Calculated properties

At the DFT (LDA) level, Al3As6BiGa2 [P3m1] shows a wavenumber of the lowest-lying optical phonon at the Brillouin zone centre (negative if imaginary) of -25.16 cm^-1.

According to DFT-r2SCAN, CaO6Zn5 [C222] has a wavenumber of the lowest-lying optical phonon at the Brillouin zone centre (negative if imaginary) of 111.5 cm^-1, an orientation-averaged phonon thermal conductivity at room temperature of 17.75 W/(m·K) and a mean phonon thermal conductivity κ_ph at room temperature, excluding phonon-isotope scattering of 18.69 W/(m·K).

At the DFT-r2SCAN level, Pd2Ta3 [I4/mmm] (-1% biaxial strain parallel to (001)) shows a wavenumber of the lowest-lying optical phonon at the Brillouin zone centre (negative if imaginary) of 102.3 cm^-1.

According to DFT-PBEsol, InAuSb2 [P-4m2] (on the lattice of InGaSb2) has a wavenumber of the lowest-lying optical phonon at the Brillouin zone centre (negative if imaginary) of 18.10 cm^-1.

According to DFT-PBEsol, vacancy-ordered double perovskite rubidium hexabromoplatinate [Fm-3m] has a wavenumber of the lowest-lying optical phonon at the Brillouin zone centre (negative if imaginary) of 20.42 cm^-1.

At the DFT-r2SCAN level, P2Sc3Se [Immm] shows a wavenumber of the lowest-lying optical phonon at the Brillouin zone centre (negative if imaginary) of 131.3 cm^-1.

At the DFT-HSE06 level, Ir2NiPt [I-4m2] shows a wavenumber of the lowest-lying optical phonon at the Brillouin zone centre (negative if imaginary) of 141.6 cm^-1.

At the MACE-MPA-0 (machine-learned potential) level, Sb2TiV5 [P-4m2] shows a wavenumber of the lowest-lying optical phonon at the Brillouin zone centre (negative if imaginary) of 80.42 cm^-1.

At the DFT-PBEsol level, Cd2SSe [I4_1/amd] (P = 2 GPa) shows a wavenumber of the lowest-lying optical phonon at the Brillouin zone centre (negative if imaginary) of 46.00 cm^-1.

At the MACE-MPA-0 (machine-learned potential) level, AgCa2Co3 [R-3m] shows a wavenumber of the lowest-lying optical phonon at the Brillouin zone centre (negative if imaginary) of 57.16 cm^-1.

At the DFT-r2SCAN level, CuLuO2 [P6_3/mmc] shows a wavenumber of the lowest-lying optical phonon at the Brillouin zone centre (negative if imaginary) of 29.26 cm^-1, an ε_∞ (isotropic average) of 4.796, an orientationally averaged refractive index in the long-wavelength limit of 2.190 and an extraordinary minus ordinary refractive index of -0.176.

At the DFT-HSE06 level, TaVGa2 [Amm2] (+0.8% biaxial strain in the (001) plane) shows a wavenumber of the lowest-lying optical phonon at the Brillouin zone centre (negative if imaginary) of 48.15 cm^-1.

At the PBEsol+D3(BJ) level, CsH4KRb2 [P4/mmm] (-4.5% biaxial strain parallel to (001)) shows a wavenumber of the lowest-lying optical phonon at the Brillouin zone centre (negative if imaginary) of -33.25 cm^-1.

According to DFT-PBEsol, NbB2 [P63/mmc] has a wavenumber of the lowest-lying optical phonon at the Brillouin zone centre (negative if imaginary) of 118.9 cm^-1.

At the DFT-PBEsol level, Cs2MnCl5Br [I4mm] shows a wavenumber of the lowest-lying optical phonon at the Brillouin zone centre (negative if imaginary) of 47.30 cm^-1.

At the PET-OMat-S (machine-learned potential) level, Zn3SSeTe [Imm2] shows a wavenumber of the lowest-lying optical phonon at the Brillouin zone centre (negative if imaginary) of 53.87 cm^-1.